Relaxed structures from a DFT study of the reaction O-Zr(NMe2)3* + H2O → O-Zr(NMe2)2(OH)* + HNMe2 (co-reactant's ligand exchange; following O-H* + Zr(NMe2)4 → O-Zr(NMe2)3* + HNMe2; the grafted Zr is bonded to two O and one OH of the surface) on hydroxylated monoclinic HfO2(001), with 7.6 bridging OH per nm²

They can include metastable forms, forms that only their symmetry keeps from distorting, and reference structures, such as a clean host or a free molecule. Many lattices were held, and may come from another functional. Learned potentials proposed many of the starting structures, and made any amorphous part.

A slab (4 C, 28 H, 32 Hf, 2 N, 73 O and 1 Zr atoms), relaxed in r2SCAN+rVV10 with the first 36 atoms held:
140
Lattice="10.179 0 0 0 10.3684 0 0 0 30" pbc="T T F"
H 3.292 1.962 6
H 8.381 1.962 6.001
H 3.289 7.146 6
H 8.379 7.145 6
O 3.831 1.323 6.473
O 8.92 1.323 6.473
O 3.829 6.508 6.472
O 8.919 6.507 6.472
H 0.565 0.193 6.641
H 5.654 0.192 6.641
H 0.564 5.377 6.64
H 5.653 5.374 6.643
O 4.339 3.886 6.775
O 9.429 3.885 6.775
O 4.34 9.069 6.774
O 9.429 9.069 6.774
O 1.188 0.791 7.1
O 6.277 0.791 7.099
O 1.187 5.975 7.099
O 6.276 5.973 7.1
Hf 2.993 4.966 7.691
Hf 8.083 4.966 7.691
Hf 2.994 10.15 7.691
Hf 8.083 10.15 7.691
Hf 5.069 2.405 7.925
Hf 10.159 2.406 7.925
Hf 5.069 7.59 7.924
Hf 10.158 7.59 7.924
O 1.733 3.438 8.218
O 6.823 3.437 8.218
O 1.733 8.621 8.218
O 6.823 8.621 8.218
O 3.591 1.225 9.029
O 8.681 1.225 9.029
O 3.591 6.409 9.028
O 8.681 6.409 9.028
O 4.035 3.888 9.315
O 9.122 3.887 9.31
O 4.034 9.071 9.303
O 9.123 9.069 9.303
O 0.814 1.647 9.825
O 5.902 1.648 9.828
O 0.813 6.828 9.825
O 5.901 6.829 9.836
Hf 2.462 2.772 10.197
Hf 7.548 2.779 10.2
Hf 2.464 7.954 10.191
Hf 7.555 7.957 10.196
Hf 4.696 0.219 10.645
Hf 9.784 0.217 10.646
Hf 9.787 5.402 10.649
Hf 4.707 5.399 10.665
O 1.306 4.27 10.933
O 1.294 9.441 10.93
O 6.385 9.446 10.934
O 6.391 4.263 10.957
O 3.132 1.331 11.585
O 8.212 1.332 11.595
O 3.129 6.513 11.604
O 8.22 6.511 11.599
O 3.621 3.843 11.891
O 8.712 3.846 11.876
O 3.616 9.025 11.855
O 8.706 9.024 11.857
O 0.356 0.904 12.504
O 5.448 0.902 12.519
O 0.371 6.09 12.512
O 5.447 6.078 12.549
Hf 2.048 4.944 12.81
Hf 7.165 4.955 12.847
Hf 2.052 10.143 12.794
Hf 7.14 10.126 12.804
Hf 4.301 2.395 13.271
Hf 9.35 2.389 13.256
Hf 4.268 7.586 13.252
Hf 9.364 7.571 13.26
O 0.878 3.468 13.57
O 5.966 3.507 13.625
O 0.848 8.711 13.624
O 5.934 8.682 13.602
O 2.73 1.263 14.14
O 7.786 1.275 14.162
O 2.689 6.455 14.185
O 7.811 6.475 14.179
O 3.159 9.126 14.41
O 8.246 9.126 14.406
O 3.172 3.932 14.484
O 8.288 3.947 14.469
O 10.106 1.671 15.193
O 5.022 1.756 15.245
O 10.104 6.942 15.201
O 4.932 6.966 15.255
Hf 1.595 2.786 15.492
Hf 6.791 2.775 15.539
Hf 6.745 7.924 15.515
Hf 1.66 7.961 15.489
Hf 3.751 0.241 15.752
Hf 8.82 0.186 15.768
Hf 3.759 5.401 15.766
Hf 8.888 5.42 15.912
O 0.482 4.287 16.255
O 5.538 4.408 16.29
O 0.477 9.558 16.337
O 5.567 9.584 16.316
H 6.183 5.101 16.626
O 7.479 1.258 16.704
O 2.47 1.387 16.698
O 7.275 6.387 16.658
H 6.195 10.217 16.732
O 2.353 6.446 16.768
H 1.093 10.138 16.823
O 8.041 8.947 16.949
O 2.909 9.037 16.945
O 7.968 3.824 17.032
O 2.891 3.942 17.172
H 8.659 8.312 17.332
H 3.488 8.439 17.426
H 3.386 3.193 17.53
H 8.544 3.202 17.49
O 9.677 6.197 17.848
Zr 1.265 5.092 18.17
H 0.977 1.706 18.272
H 8.93 6.236 18.456
H 9.453 1.775 18.829
H 1.985 7.958 19.015
C 0.316 2.073 19.06
N 0.449 3.502 19.221
N 2.156 6.011 19.807
C 2.423 7.434 19.869
H 3.505 7.656 19.885
H 0.585 1.537 19.985
H 8.744 3.771 20.164
C 9.816 3.961 20.34
H 9.944 5.037 20.51
H 1.996 7.878 20.783
H 2.421 4.279 20.968
C 2.62 5.353 21.013
H 3.704 5.492 21.156
H 10.094 3.452 21.277
H 2.124 5.758 21.911

A slab (4 C, 28 H, 32 Hf, 2 N, 73 O and 1 Zr atoms), relaxed in r2SCAN+rVV10 with the first 36 atoms held:
140
Lattice="10.179 0 0 0 10.3684 0 0 0 30" pbc="T T F"
H 3.292 1.962 6
H 8.381 1.962 6.001
H 3.289 7.146 6
H 8.379 7.145 6
O 3.831 1.323 6.473
O 8.92 1.323 6.473
O 3.829 6.508 6.472
O 8.919 6.507 6.472
H 0.565 0.193 6.641
H 5.654 0.192 6.641
H 0.564 5.377 6.64
H 5.653 5.374 6.643
O 4.339 3.886 6.775
O 9.429 3.885 6.775
O 4.34 9.069 6.774
O 9.429 9.069 6.774
O 1.188 0.791 7.1
O 6.277 0.791 7.099
O 1.187 5.975 7.099
O 6.276 5.973 7.1
Hf 2.993 4.966 7.691
Hf 8.083 4.966 7.691
Hf 2.994 10.15 7.691
Hf 8.083 10.15 7.691
Hf 5.069 2.405 7.925
Hf 10.159 2.406 7.925
Hf 5.069 7.59 7.924
Hf 10.158 7.59 7.924
O 1.733 3.438 8.218
O 6.823 3.437 8.218
O 1.733 8.621 8.218
O 6.823 8.621 8.218
O 3.591 1.225 9.029
O 8.681 1.225 9.029
O 3.591 6.409 9.028
O 8.681 6.409 9.028
O 4.034 3.888 9.316
O 9.122 3.886 9.31
O 4.033 9.071 9.304
O 9.123 9.069 9.303
O 0.816 1.644 9.822
O 5.901 1.649 9.828
O 0.814 6.826 9.823
O 5.901 6.83 9.837
Hf 2.462 2.772 10.197
Hf 7.547 2.779 10.2
Hf 2.463 7.953 10.19
Hf 7.555 7.957 10.196
Hf 4.695 0.219 10.646
Hf 9.785 0.218 10.646
Hf 9.787 5.403 10.649
Hf 4.707 5.399 10.664
O 1.304 4.267 10.935
O 1.292 9.439 10.934
O 6.385 9.446 10.933
O 6.393 4.265 10.956
O 3.131 1.331 11.588
O 8.213 1.332 11.594
O 3.131 6.514 11.601
O 8.219 6.511 11.6
O 3.62 3.843 11.891
O 8.712 3.847 11.878
O 3.614 9.027 11.857
O 8.706 9.023 11.858
O 0.359 0.91 12.501
O 5.448 0.901 12.518
O 0.373 6.094 12.508
O 5.447 6.078 12.55
Hf 2.048 4.945 12.808
Hf 7.164 4.956 12.849
Hf 2.049 10.14 12.798
Hf 7.14 10.127 12.803
Hf 4.298 2.392 13.271
Hf 9.351 2.39 13.255
Hf 4.269 7.589 13.251
Hf 9.361 7.566 13.262
O 0.87 3.481 13.58
O 5.967 3.501 13.618
O 0.84 8.714 13.63
O 5.935 8.685 13.602
O 2.725 1.262 14.147
O 7.788 1.275 14.16
O 2.692 6.456 14.175
O 7.808 6.474 14.182
O 3.156 9.126 14.417
O 8.245 9.124 14.409
O 3.169 3.929 14.483
O 8.289 3.948 14.475
O 10.113 1.661 15.184
O 5.02 1.752 15.243
O 10.105 6.924 15.201
O 4.935 6.972 15.253
Hf 1.601 2.776 15.492
Hf 6.787 2.774 15.533
Hf 6.745 7.925 15.515
Hf 1.657 7.959 15.492
Hf 3.746 0.241 15.763
Hf 8.818 0.184 15.766
Hf 3.761 5.406 15.757
Hf 8.888 5.415 15.926
O 0.474 4.253 16.299
O 5.543 4.413 16.27
O 0.466 9.551 16.346
O 5.562 9.586 16.317
H 6.185 5.098 16.619
O 7.481 1.261 16.702
O 2.483 1.408 16.714
O 2.348 6.446 16.746
O 7.285 6.391 16.663
H 6.191 10.216 16.734
H 1.077 10.105 16.866
O 7.945 3.824 17.036
O 2.89 9.043 16.955
O 8.031 8.952 16.953
O 2.926 3.962 17.174
H 8.641 8.314 17.346
H 3.367 3.166 17.501
H 8.455 3.178 17.535
H 3.43 8.44 17.474
H 0.067 2.124 17.756
O 9.696 6.179 17.864
Zr 1.285 5.055 18.172
H 8.958 6.161 18.485
C 0.109 2.163 18.849
H 0.771 1.343 19.175
H 9.278 1.938 19.234
H 1.556 7.958 19.21
N 0.574 3.457 19.307
N 2.249 6.039 19.723
H 3.253 7.91 19.731
C 2.252 7.474 19.903
H 3.208 4.308 20.438
H 4.227 5.761 20.43
C 3.202 5.391 20.6
C 0.492 3.489 20.761
H 1.959 7.755 20.928
H 9.641 3.288 21.096
H 0.788 4.464 21.147
H 1.134 2.72 21.222
H 2.968 5.565 21.663

A slab (4 C, 28 H, 32 Hf, 2 N, 73 O and 1 Zr atoms), relaxed in r2SCAN+rVV10 with the first 36 atoms held:
140
Lattice="10.179 0 0 0 10.3684 0 0 0 30" pbc="T T F"
H 3.292 1.962 6
H 8.381 1.962 6.001
H 3.289 7.146 6
H 8.379 7.145 6
O 3.831 1.323 6.473
O 8.92 1.323 6.473
O 3.829 6.508 6.472
O 8.919 6.507 6.472
H 0.565 0.193 6.641
H 5.654 0.192 6.641
H 0.564 5.377 6.64
H 5.653 5.374 6.643
O 4.339 3.886 6.775
O 9.429 3.885 6.775
O 4.34 9.069 6.774
O 9.429 9.069 6.774
O 1.188 0.791 7.1
O 6.277 0.791 7.099
O 1.187 5.975 7.099
O 6.276 5.973 7.1
Hf 2.993 4.966 7.691
Hf 8.083 4.966 7.691
Hf 2.994 10.15 7.691
Hf 8.083 10.15 7.691
Hf 5.069 2.405 7.925
Hf 10.159 2.406 7.925
Hf 5.069 7.59 7.924
Hf 10.158 7.59 7.924
O 1.733 3.438 8.218
O 6.823 3.437 8.218
O 1.733 8.621 8.218
O 6.823 8.621 8.218
O 3.591 1.225 9.029
O 8.681 1.225 9.029
O 3.591 6.409 9.028
O 8.681 6.409 9.028
O 4.035 3.888 9.315
O 9.122 3.887 9.31
O 4.033 9.071 9.305
O 9.123 9.069 9.304
O 0.816 1.643 9.824
O 5.901 1.65 9.829
O 0.813 6.826 9.823
O 5.901 6.832 9.837
Hf 2.463 2.772 10.197
Hf 7.547 2.779 10.2
Hf 2.463 7.953 10.191
Hf 7.555 7.956 10.197
Hf 4.696 0.219 10.646
Hf 9.785 0.217 10.647
Hf 9.786 5.403 10.649
Hf 4.708 5.398 10.663
O 1.302 4.267 10.934
O 1.291 9.438 10.937
O 6.387 9.448 10.931
O 6.396 4.269 10.953
O 3.13 1.33 11.591
O 8.214 1.332 11.594
O 3.132 6.514 11.598
O 8.219 6.51 11.602
O 3.62 3.841 11.886
O 8.712 3.847 11.879
O 3.614 9.029 11.858
O 8.707 9.021 11.86
O 0.358 0.907 12.506
O 5.448 0.898 12.518
O 0.372 6.093 12.51
O 5.445 6.075 12.551
Hf 2.048 4.944 12.805
Hf 7.164 4.956 12.849
Hf 2.048 10.138 12.802
Hf 7.142 10.127 12.802
Hf 4.272 7.592 13.248
Hf 4.294 2.388 13.268
Hf 9.354 2.393 13.257
Hf 9.361 7.565 13.267
O 0.869 3.483 13.583
O 5.968 3.493 13.608
O 0.843 8.709 13.634
O 5.94 8.685 13.598
O 2.72 1.26 14.152
O 7.79 1.274 14.16
O 2.694 6.457 14.167
O 7.808 6.474 14.184
O 3.158 9.126 14.423
O 8.248 9.126 14.412
O 3.169 3.924 14.473
O 8.288 3.948 14.476
O 5.016 1.749 15.24
O 10.11 1.673 15.195
O 10.104 6.924 15.216
O 4.941 6.978 15.245
Hf 1.601 2.782 15.499
Hf 6.784 2.769 15.523
Hf 6.746 7.93 15.515
Hf 1.661 7.957 15.496
Hf 3.775 5.403 15.735
Hf 3.739 0.244 15.771
Hf 8.82 0.188 15.768
Hf 8.887 5.409 15.933
O 5.556 4.421 16.243
O 0.489 4.27 16.307
O 0.465 9.549 16.342
O 5.556 9.588 16.318
H 6.196 5.103 16.603
O 7.479 1.261 16.703
O 2.485 1.424 16.724
O 2.373 6.443 16.734
O 7.287 6.401 16.667
H 6.186 10.217 16.735
H 1.067 10.084 16.889
O 7.927 3.818 17.027
O 2.88 9.046 16.966
O 8.027 8.962 16.959
O 2.958 3.993 17.167
H 8.637 8.325 17.35
H 3.365 3.186 17.511
H 3.419 8.442 17.485
H 8.375 3.171 17.579
H 10.014 2.346 17.855
O 9.649 6.084 17.899
Zr 1.312 5.086 18.169
H 8.892 6.148 18.49
H 4.165 6.546 18.798
C 0.118 2.259 18.91
H 0.738 1.351 19
N 0.834 3.44 19.354
H 9.379 2.089 19.499
N 2.263 6.218 19.624
H 3.468 7.96 19.631
C 3.552 6.859 19.652
H 4.118 6.604 20.562
H 1.971 2.314 20.741
C 1.328 3.208 20.702
H 0.462 6.127 20.716
C 1.439 6.629 20.744
H 1.253 7.715 20.737
H 1.915 4.058 21.052
H 0.5 3.038 21.41
H 1.899 6.377 21.713

A slab (4 C, 28 H, 32 Hf, 2 N, 73 O and 1 Zr atoms), relaxed in r2SCAN+rVV10 with the first 36 atoms held:
140
Lattice="10.179 0 0 0 10.3684 0 0 0 30" pbc="T T F"
H 3.292 1.962 6
H 8.381 1.962 6.001
H 3.289 7.146 6
H 8.379 7.145 6
O 3.831 1.323 6.473
O 8.92 1.324 6.473
O 3.829 6.508 6.472
O 8.919 6.507 6.472
H 0.565 0.193 6.641
H 5.654 0.192 6.641
H 0.564 5.377 6.64
H 5.653 5.374 6.643
O 4.339 3.886 6.775
O 9.429 3.885 6.775
O 4.34 9.07 6.774
O 9.429 9.07 6.774
O 1.188 0.791 7.1
O 6.277 0.791 7.099
O 1.187 5.975 7.099
O 6.276 5.973 7.1
Hf 2.993 4.966 7.691
Hf 8.083 4.966 7.691
Hf 2.994 10.15 7.691
Hf 8.083 10.15 7.691
Hf 5.069 2.406 7.925
Hf 10.158 2.406 7.924
Hf 5.069 7.59 7.924
Hf 10.158 7.59 7.924
O 1.733 3.438 8.218
O 6.823 3.437 8.218
O 1.733 8.621 8.218
O 6.823 8.621 8.218
O 3.591 1.225 9.029
O 8.681 1.225 9.029
O 3.592 6.409 9.028
O 8.681 6.409 9.028
O 4.035 3.888 9.312
O 9.122 3.888 9.31
O 4.034 9.071 9.303
O 9.123 9.069 9.303
O 0.814 1.646 9.826
O 5.9 1.651 9.83
O 0.811 6.829 9.828
O 5.9 6.833 9.837
Hf 2.463 2.773 10.195
Hf 7.548 2.779 10.2
Hf 2.464 7.953 10.191
Hf 7.555 7.956 10.197
Hf 4.696 0.218 10.646
Hf 9.786 0.217 10.646
Hf 4.707 5.397 10.662
Hf 9.785 5.402 10.651
O 1.303 4.27 10.93
O 6.397 4.269 10.95
O 1.294 9.44 10.932
O 6.388 9.449 10.929
O 3.129 1.33 11.59
O 8.214 1.331 11.593
O 3.131 6.513 11.599
O 8.217 6.51 11.602
O 3.62 3.841 11.879
O 8.712 3.845 11.876
O 3.616 9.026 11.857
O 8.707 9.02 11.86
O 0.354 0.897 12.509
O 5.446 0.894 12.519
O 0.365 6.086 12.52
O 5.445 6.071 12.55
Hf 2.048 4.942 12.805
Hf 7.164 4.954 12.846
Hf 2.048 10.134 12.8
Hf 7.141 10.126 12.801
Hf 4.272 7.588 13.249
Hf 4.286 2.387 13.262
Hf 9.356 2.39 13.255
Hf 9.362 7.57 13.268
O 0.878 3.466 13.569
O 5.968 3.49 13.602
O 0.851 8.699 13.627
O 5.944 8.677 13.595
O 2.713 1.256 14.149
O 7.789 1.277 14.156
O 2.692 6.455 14.171
O 7.81 6.47 14.185
O 3.161 9.122 14.42
O 8.249 9.131 14.415
O 3.171 3.923 14.459
O 8.294 3.943 14.473
O 10.097 1.682 15.203
O 5 1.753 15.23
O 10.092 6.95 15.228
O 4.947 6.967 15.243
Hf 6.777 2.749 15.505
Hf 1.601 2.776 15.495
Hf 6.744 7.933 15.519
Hf 1.665 7.953 15.499
Hf 3.773 5.394 15.734
Hf 3.738 0.236 15.768
Hf 8.808 0.196 15.777
Hf 8.889 5.411 15.909
O 0.519 4.31 16.254
O 5.554 4.413 16.263
O 0.463 9.55 16.332
O 5.555 9.587 16.308
H 6.205 5.123 16.548
O 7.394 1.207 16.679
O 2.476 1.407 16.721
O 2.381 6.437 16.743
O 7.289 6.399 16.672
H 6.193 10.252 16.673
O 7.99 3.764 16.941
H 1.067 10.104 16.86
O 2.88 9.04 16.961
O 8.035 8.958 16.965
O 2.961 3.963 17.133
H 8.682 8.327 17.302
H 3.364 3.159 17.486
H 3.404 8.444 17.505
H 7.774 3.723 17.874
O 9.622 5.993 17.909
H 9.637 2.54 17.982
Zr 1.31 5.049 18.142
H 8.906 6.281 18.482
H 0.584 1.343 18.677
H 4.102 6.731 18.712
C 0.025 2.274 18.878
N 0.924 3.346 19.27
N 2.307 6.128 19.614
C 3.532 6.886 19.635
H 9.479 2.045 19.678
H 3.352 7.97 19.752
H 2.311 2.006 20.139
C 1.736 2.913 20.392
H 4.185 6.584 20.471
H 2.442 3.693 20.687
H 0.652 5.689 20.844
C 1.574 6.284 20.857
H 1.292 7.335 21.035
H 1.113 2.662 21.266
H 2.16 5.95 21.729

A slab (4 C, 28 H, 32 Hf, 2 N, 73 O and 1 Zr atoms), relaxed in r2SCAN+rVV10 with the first 36 atoms held:
140
Lattice="10.179 0 0 0 10.3684 0 0 0 30" pbc="T T F"
H 3.292 1.962 6
H 8.381 1.962 6.001
H 3.289 7.146 6
H 8.379 7.145 6
O 3.831 1.323 6.473
O 8.92 1.324 6.473
O 3.829 6.508 6.472
O 8.919 6.507 6.472
H 0.565 0.193 6.641
H 5.654 0.192 6.641
H 0.564 5.377 6.64
H 5.653 5.374 6.643
O 4.339 3.886 6.775
O 9.429 3.885 6.775
O 4.34 9.07 6.774
O 9.429 9.07 6.774
O 1.188 0.791 7.1
O 6.277 0.791 7.099
O 1.187 5.975 7.099
O 6.276 5.973 7.1
Hf 2.993 4.966 7.691
Hf 8.083 4.966 7.691
Hf 2.994 10.15 7.691
Hf 8.083 10.15 7.691
Hf 5.069 2.406 7.925
Hf 10.158 2.406 7.924
Hf 5.069 7.59 7.924
Hf 10.158 7.59 7.924
O 1.733 3.438 8.218
O 6.823 3.437 8.218
O 1.733 8.621 8.218
O 6.823 8.621 8.218
O 3.591 1.225 9.029
O 8.681 1.225 9.029
O 3.592 6.409 9.028
O 8.681 6.409 9.028
O 4.034 3.889 9.314
O 9.124 3.887 9.314
O 4.035 9.072 9.296
O 9.123 9.069 9.3
O 0.812 1.645 9.821
O 5.898 1.656 9.835
O 0.815 6.823 9.828
O 5.896 6.836 9.844
Hf 2.458 2.774 10.197
Hf 7.546 2.784 10.204
Hf 2.467 7.949 10.185
Hf 7.558 7.953 10.194
Hf 4.694 0.217 10.641
Hf 9.777 0.221 10.641
Hf 4.711 5.393 10.665
Hf 9.797 5.396 10.66
O 6.404 4.279 10.948
O 1.289 9.442 10.918
O 6.386 9.449 10.923
O 1.305 4.259 10.957
O 3.125 1.326 11.577
O 8.207 1.33 11.593
O 3.129 6.506 11.605
O 8.222 6.503 11.603
O 3.613 9.011 11.833
O 3.625 3.839 11.881
O 8.714 3.847 11.885
O 8.699 9.012 11.852
O 0.359 0.919 12.493
O 5.426 0.879 12.53
O 0.37 6.084 12.532
O 5.436 6.054 12.568
Hf 2.071 4.954 12.838
Hf 2.046 10.141 12.764
Hf 7.129 10.119 12.795
Hf 7.171 4.955 12.863
Hf 4.264 7.58 13.244
Hf 4.302 2.413 13.265
Hf 9.352 2.396 13.258
Hf 9.33 7.546 13.258
O 6.019 3.441 13.572
O 0.868 3.496 13.613
O 0.818 8.701 13.599
O 5.931 8.672 13.6
O 2.728 1.275 14.117
O 7.785 1.265 14.149
O 2.704 6.484 14.194
O 7.766 6.483 14.177
O 3.147 9.138 14.352
O 8.239 9.115 14.395
O 3.199 3.973 14.468
O 8.32 3.965 14.508
O 10.092 1.653 15.168
O 10.051 6.92 15.246
O 4.992 1.77 15.267
O 4.928 7 15.302
Hf 1.621 7.968 15.428
Hf 1.627 2.699 15.453
Hf 6.802 2.745 15.499
Hf 6.769 7.896 15.504
Hf 3.751 0.196 15.711
Hf 8.825 0.168 15.748
Hf 3.816 5.429 15.868
O 5.614 4.413 16.143
Hf 8.94 5.372 16.055
O 0.486 9.58 16.31
O 5.561 9.571 16.299
O 0.495 4.116 16.471
H 6.227 5.071 16.574
H 1.133 10.255 16.646
O 2.344 1.18 16.653
O 7.498 1.248 16.698
O 2.145 6.4 16.662
O 7.349 6.385 16.703
H 6.188 10.197 16.722
O 2.903 3.634 16.941
O 2.949 8.939 16.868
O 7.997 8.963 16.927
O 7.921 3.76 17.052
H 3.67 8.355 17.127
H 3.471 2.992 17.379
H 8.515 8.338 17.44
H 8.406 3.035 17.459
Zr 1.611 4.977 18.049
H 0.235 7.968 17.983
N 3.873 5.565 18.252
N 9.812 5.938 18.261
H 4.82 3.669 18.515
C 9.963 7.314 18.733
H 3.082 7.491 18.682
H 4.857 7.404 18.763
H 5.822 5.045 18.915
C 4.79 4.668 18.954
C 3.923 6.847 18.956
H 8.993 7.74 19.042
H 9.103 4.144 19.173
H 7.974 5.505 19.23
C 9.033 5.226 19.292
H 0.412 7.371 19.642
O 1.661 4.151 19.823
H 4.51 4.565 20.013
H 3.873 6.695 20.046
H 9.41 5.467 20.295
H 2.029 3.902 20.67
